Calculated properties

Calculations on A15 V₃Au (Pm3̄n, No. 223) (ε = +2% along [110], all other strain components zero) with HSE06 yield an average DOS within approximately ±0.2 eV of the Fermi level of 0.609 states/eV per atom.